{"formula": "sodium orthovanadate (Na₃VO₄)", "sg": "No. 215", "xc": "r2SCAN", "remark": "doubtful", "conduction-band effective mass [m0]": 2.98}